Calculated properties

Li4Ta7Nb5O32 (lithium tantalum niobium oxide) (No. 1) by DFT (r2SCAN) (remark: doubtful) => hole conductivity effective mass (directional harmonic mean) 2.260 m_e
Ta2Nb2Se3S3 (No. 6) by DFT (PBEsol) => volume 18 Å3/atom
Pb3SSe2 (P21/m) by WC (remark: doubtful: the gap is so narrow that the bands may be inverted) => hole conductivity effective mass (directional harmonic mean) 0.106 m_e
Ra2AuO3 (radium gold oxide) (No. 71), (001) surface plane, 20.1 Å thick film by r²SCAN+SOC (remark: doubtful) => surface energy per unit area 0.5 J/m²
TiNb2V2B6 (Cmmm), Zr substituting for Nb, 1 in 8 by DFT (PBEsol) => D(E) averaged from about 0.4 eV below to about 0.4 eV above EF 0.248 states/eV per atom
La-Ir-Pt-Zn compound La2Ir2Pt4Zn (No. 12) by DFT (r2SCAN) => average distance between Pt and its 9 nearest neighbours 2.830 Å, average distance between Ir and its 9 nearest neighbours 2.804 Å
(010) SrHOBr surface (No. 12), 4.2 Å thick film by MS1 (remark: doubtful: it includes the strain energy of another functional's geometry) => surface energy per unit area 0.3 J/m²
Nb3WSe8 (niobium tungsten selenide), neutral W_Nb (site 3 of 3) in a sheet, 36 atoms/cell by hybrid DFT (HSE06) => D(E) averaged from about 0.4 eV below to about 0.4 eV above EF 0.302 states/eV per atom
NiAs-type PtSn (No. 194) by DFT-LDA => D(E) averaged from about 0.4 eV below to about 0.4 eV above EF 0.367 states/eV per atom
Zr-Au-In compound Zr4AuIn3 (No. 123) by DFT (r2SCAN) => D(E) averaged from about 0.4 eV below to about 0.4 eV above EF 0.621 states/eV per atom
Th2N2Se (No. 164), S_Se, substituted fraction x = 1/6 by r²SCAN+D4 (remark: doubtful: it includes the strain energy of another functional's geometry) => energy of substitution -0.4 eV
Sc-Ru-Ag compound Sc4RuAg (No. 123) by r²SCAN+SOC => D(E) averaged from about 0.4 eV below to about 0.4 eV above EF 1.089 states/eV per atom
Zr4AuGe (P4/mcc), (101) surface, 4.2 Å film by DFT (PBEsol) => surface energy per unit area 1.8 J/m²
CdSnSb2 (I-42d) by DFT (PBEsol) => Voigt–Reuss–Hill shear modulus 18.44 GPa, VRH Young's modulus 48.41 GPa, C11 59.19 GPa, C12 35.01 GPa, C13 34.95 GPa, C33 59.01 GPa
CoPt9Ni2 (P4/mmm), Zn substituting for Ni, 1 in 8 by SevenNet-l3i5 (machine-learned potential) => energy of substitution -1.3 eV
Sn4PtS8Se2 (Cm), P substituting for Se (site 2 of 2), 1 in 4 by TASK => theoretical largest eigenvalue gap in the neighborhood of the Fermi level 1.015 eV, theoretical energy gap between occupied and unoccupied states 0.120 eV
(010) Cd4SSe3 surface (No. 12), 9.8 Å thick film by MS0 => D(E) averaged from about 0.2 eV below to about 0.2 eV above EF 0.158 states/eV per atom
MgZn3S2Se2 (No. 6), neutral Mg_Zn (site 3 of 3), 32-atom cell, μi = μi(pure element) by DFT (r2SCAN) => defect formation enthalpy ΔHf -1.3 eV
LiLuNiGe (lithium lutetium nickel germanide) (No. 216) by DFT (PBEsol) => formation energy from the elements -0.6 eV per atom
V2IrCoGe2 (vanadium iridium cobalt germanide) (No. 6) by DFT (r2SCAN) => lattice parameter a 6.925 Å, unit-cell parameter b 3.976 Å, cell parameter along the c axis 13.24 Å
MgZn2Se2Te (No. 8) by MACE-MPA-0 (machine-learned potential) => formation energy from the elements -0.8 eV per atom
SrBiSe2F (No. 129) by rVV10 => formation energy from the elements -1.8 eV per atom
HgCr2O4 (mercury chromite) (No. 141) by PBEsol+DMFT => maximum PM-phase persistent d-shell moment 2.933 μB, max. d-shell μ_inst 3.067 μB
La7Pt2Te2 (lanthanum platinum telluride) (No. 44), K_La (3-fold site), substituted fraction x = 1/21 by DFT (PBEsol) => energy of substitution 1.2 eV
(010) Pt5PdGe2Si surface (No. 38), 22.8 Å thick film by DFT (r2SCAN) => surface energy per unit area 1.3 J/m²
NaPt3O4 (Pm-3n), N substituting for O, 1 in 16 by DFT (PBEsol) => D(E) averaged from about 0.4 eV below to about 0.4 eV above EF 0.293 states/eV per atom
Rb-Al-In compound Rb4Al5In (No. 44) by MACE-MPA-0 (machine-learned potential) (remark: doubtful: the cell and its end members may not have kept one structure) => mixing energy relative to Rb2In3 and Rb2Al3 in the I4/mmm structure 19.48 meV atom⁻¹
Co-Pt-Cu compound CoPtCu2 (No. 99) by EAM (force field) => bulk modulus K 150 GPa
Pt-Pd compound Pt3Pd (No. 194), (0001) surface plane, 9.3 Å thick film by HISS (remark: doubtful) => D(E) averaged from about 0.2 eV below to about 0.2 eV above EF 0.816 states/eV per atom
Pt-Ni compound Pt7Ni4 (No. 2), (100) surface plane, 13.6 Å thick film by DFT (r2SCAN) => D(E) averaged from about 0.2 eV below to about 0.2 eV above EF 0.814 states/eV per atom, spin polarization near EF -40.71 %, largest atomic spin magnetic moment 1.148 μB
Fr3K2AgSb2 (francium potassium silver antimonide) (No. 166) by DFT (PBEsol) (remark: doubtful) => ε∞ (isotropic average) 8.104, n_avg (long-wavelength limit, mean over directions) 2.847
Pt5Se9Te (No. 8), ultrathin sheet, 2L by rVV10 => theoretical minimum direct band gap 0.283 eV